DFT-HSE06 gives TiSe2S in #11 (carriers: both) a minimum vertical separation between the two highest valence bands near the VBM (HSE06) of 0.10 eV, a HSE06 contrast between electron and hole directions of 5.8 and an average effective mass of the heavier carrier (HSE06) of 0.89 m_0. DFT-HSE06 gives α-GaGeTe (carriers: both) a minimum vertical separation between the two highest valence bands near the VBM (HSE06) of 0.59 eV, a HSE06 contrast between electron and hole directions of 6.5 and an average effective mass of the heavier carrier (HSE06) of 0.22 m_0. DFT-HSE06 predicts that Cd4Mg2Ba3As6 in #139 (carriers: both) has a minimum vertical separation between the two highest valence bands near the VBM (HSE06) of 0.31 eV, a HSE06 contrast between electron and hole directions of 91.9 and an average effective mass of the heavier carrier (HSE06) of 0.52 m_0. DFT-HSE06 predicts that ZrSe2S in #11 (carriers: both) has a minimum vertical separation between the two highest valence bands near the VBM (HSE06) of 0.04 eV, a HSE06 contrast between electron and hole directions of 85.9 and an average effective mass of the heavier carrier (HSE06) of 1.31 m_0. DFT-HSE06 predicts that Ti7MnPb8O24 in #99 (carriers: holes) (remark: without spin-orbit coupling) has a minimum vertical separation between the two highest valence bands near the VBM (HSE06) of 0.00 eV. DFT-HSE06 predicts that TiSn2O4 in P42/mbc (carriers: holes) has a minimum vertical separation between the two highest valence bands near the VBM (HSE06) of 0.00 eV. DFT-HSE06 gives ZrTeSe2 in #62 (carriers: both) a minimum vertical separation between the two highest valence bands near the VBM (HSE06) of 0.05 eV, a HSE06 contrast between electron and hole directions of 90.7 and an average effective mass of the heavier carrier (HSE06) of 0.51 m_0. DFT-HSE06 predicts that Cd2TeS in #160 (carriers: both) has a minimum vertical separation between the two highest valence bands near the VBM (HSE06) of 0.43 eV and an average effective mass of the heavier carrier (HSE06) of 0.31 m_0. DFT-HSE06 predicts that C22H3 in P-1 (carriers: holes) has a minimum vertical separation between the two highest valence bands near the VBM (HSE06) of 0.25 eV, a HSE06 hole m* along the heaviest in-plane direction divided by that along the lightest in-plane direction of 8.4 and a smaller eigenvalue of the HSE06 in-plane hole effective mass tensor of 0.07 m_0. DFT-HSE06 gives SiC in Pbca (carriers: both) a minimum vertical separation between the two highest valence bands near the VBM (HSE06) of 0.19 eV. DFT-HSE06 predicts that NaCl-type LiH (remark: or more) has a minimum vertical separation between the two highest valence bands near the VBM (HSE06) of 3.00 eV. DFT-HSE06 predicts that LaTl2Br5 in #62 (carriers: holes) has a minimum vertical separation between the two highest valence bands near the VBM (HSE06) of 0.34 eV.